Computed values

Calculations on the gas-phase reaction Si(CH3)3(N(CH3)2) + cyclo[OSiH2OSiH2OSiH2] → Si(CH3)3(OSiH2OSiH2OSiH2N(CH3)2) (second reactant: a molecular model of a siloxane ring of three Si; surface modeled: silica) with ωB97X-D3(BJ) yield a ΔS‡(298 K, 1 bar) relative to separated reactants on the singlet surface of -213.3 J/(mol K) and a ZPVE term in the enthalpy barrier for the singlet channel with respect to infinitely separated reactants of 11.0 kJ mol⁻¹. With r²SCAN + T-matrix, we obtain for Y replacing B in cubic boron monoarsenide (#216) (neutral, Y relaxed off-center, resembling a vacancy-interstitial pair) (remark: not checked against measurements) a frequency of resonant phonon scattering of 2.6 THz. Calculations on CH2C(O)CCHCHC* → CHC(O)CCHCHC* + H* on Rh(211) with rev-vdW-DF2 (remark: this method missed its lab check) yield an energy barrier for the surface reaction from the adsorbed initial state of 0.79 eV. With CCSD(T)//ωB97X-D3(BJ), we obtain for the gas-phase dissociative electron attachment e⁻ + TMDSO → CH3SiHOSiH(CH3)2⁻ + CH3 (parent molecule: 1,1,3,3-tetramethyldisiloxane) (remark: not checked against measurements) a thermochemical onset at 0 K of 2.77 eV. Calculations on Bi4I (#12) (r²SCAN geometry, b < c < a setting) with LAK (remark: without dispersion, so weakly bound layers or chains may lie too far apart) yield a ρ×λ figure of merit (constant mean free path, from the isotropic average of the conductivity tensor) of 65.7 ×10⁻¹⁶ Ω m². Calculations on Ru–PH3 bond cleavage in gas-phase Ru(PH3) with PBE0-D3(BJ)//ωB97X-D3(BJ) (remark: not checked against measurements; a species has a lower, rearranged form; an atom's spin-orbit lowering may be too small) yield a bond strength (BDE, 0 K) of 1.08 eV. With PBE0-D3(BJ)//ωB97X-D3(BJ), we obtain for Bi⁺ production in the gas phase through e⁻ + BiS → Bi⁺ + S + 2e⁻ (remark: not checked against measurements; an atom's spin-orbit lowering may be too small) a thermochemical onset at 0 K of 10.72 eV. With HSE06 ΔSCF on r²SCAN geometries, we obtain for a Sb–N defect pair (Sb_Sn–N_O) in rutile tin(IV) oxide (charge 0, atom: N with 1 Sb at 1.96 Å and 2 Sn at 2.03 to 2.04 Å, part of the defect) (remark: such values missed their lab check) a N 1s binding energy minus that of nitrogen substituting for oxygen in charge state -1 of 0.92 eV. With PBEsol, we obtain for zinc- and tungsten-codoped wurtzite AlN, with 25% and 8.33% of cation sites occupied, respectively (fully relaxed, single Al32Zn12W4N48 SQS) (remark: not checked against measurements) a lattice parameter a of 3.177 Å and a unit-cell edge c of 5.085 Å. With ωB97M-V//ωB97X-D3(BJ), we obtain for the gas-phase dissociative ionization e⁻ + Re(O)Me → ReMe + O⁺ + 2 e⁻ (remark: not checked against measurements; includes a large, rough spin-orbit shift) a thermochemical onset at 0 K of 20.10 eV. With scalar-relativistic MP2, we obtain for an isolated neutral Ti–Ru atom pair (energies in the center-of-mass system, collision at zero impact parameter, lowest state found) (remark: not checked against measurements; less sure, as one determinant describes the pair poorly; far from CCSD(T), as second order isn't enough) a r_min(E = 1 eV) of 1.406 Å, a r_min(E = 3 eV) of 1.380 Å and a r_min(E = 10 eV) of 1.310 Å. With LAK on r²SCAN geometries, we obtain for an H atom (neighbours Ga at 1.61 Å (which has 3 O); nearest O at 2.63 and 2.90 Å) at an O vacancy holding one H (charge 0; as H on metal; the missing O was bonded to 1 In, 1 Ga and 2 Zn; nearest metals Ga at 1.8 Å, Zn at 2.3 Å, In at 2.5 Å, Zn at 2.5 Å and Ga at 3.4 Å) in amorphous phase of In-Ga-Zn-O with 1:1:2 cation stoichiometry (remark: a learned potential made the glass; this form is never the stable one in HSE06) an atomic s spin population ρs in the PAW sphere of 0.009 electrons. With rev-vdW-DF2//r²SCAN+rVV10, we obtain for the reaction OH(surface) + HBr(g) → Br(surface) + H2O(g) on GaN(0001) surface with 3/4 ML OH and 1/4 ML H2O atop Ga, after substitution of Br for 2.9 OH per nm² (A = 1.05 nm² per surface cell) (remark: not checked against measurements; a rebuilt layer, which a real surface needn't reach; the polar slab has an unscreened field; the starting surface has a lower form) a mean energy of reaction for building up this coverage from zero of -0.59 eV and a mean ΔE_rxn from 1.0 nm⁻² up to this coverage of -0.54 eV. With r²SCAN+rVV10, we obtain for one In atom on free-standing monolayer 1T-HfS2 with one S vacancy in the upper face (remark: not checked against measurements) an Eb(top→bottom) through the sheet, referenced to the landing site of 3.88 eV and a penetration barrier from below, relative to the landing site of 3.44 eV. Calculations on the gas-phase dissociative ionization e⁻ + Rh(SiH3)(CO) → Rh(SiH3)⁺ (rearranged) + CO + 2 e⁻ with B2GP-PLYP-D3(BJ)//ωB97X-D3(BJ) (remark: not checked against measurements) yield a thermochemical onset at 0 K of 9.79 eV. With r²SCAN-D4//ωB97X-D3(BJ), we obtain for dissociative electron attachment to gas-phase SnH3(NH2) forming NH2⁻ and SnH3 (remark: not checked against measurements) a thermochemical onset at 0 K of 2.37 eV.